Computed values

Formula & Symmetry & Case & Functional & Result \\
\hline
Pt₈Ru & I4/mmm & - & r²SCAN & R at 589 nm 77.09 %; index of refraction at 589 nm 2.243; absorption index k at 589 nm 5.352; index of refraction at 193 nm 1.090; absorption index k at 193 nm 1.504 \\
ordered AgIn₀.₅Ga₀.₅O₂ & P3̄m1 & - & SevenNet-0 (machine-learned potential) & V/N 14.0 Å3/atom \\
ordered In₀.₆Al₀.₄P & R3̄m & - & r²SCAN & mass density 4.878 g/cm^3; mean nearest-neighbor separation 2.621 Å; a-axis length 3.758 Å; length of lattice vector c 46.21 Å; mean bond length between the P site and its 6 nearest neighbours 2.664 Å \\
ordered LiLuPdSn₀.₅Si₀.₅ & R3m & - & r²SCAN & compression modulus 100 GPa \\
PbCdMg₂SeTe₃ & Pm & - & AM05 & V/N 33.7 Å3/atom \\
ordered InAs₀.₅P₀.₅ & Pmn2₁ & - & GGA-PBEsol & ΔE relative to the Cm configuration -0.988 meV per atom \\
InSb (indium monoantimonide) & Pmna & ε_[001] = +3%, uniaxial & r²SCAN & first-shell Sb bond distance (max.) 3.254 Å; strain averaged over the two transverse directions -0.825 % \\
Ni₃TaSi₅ & Imm2 & - & MACE-MPA-0 (machine-learned potential) & compression modulus 168 GPa \\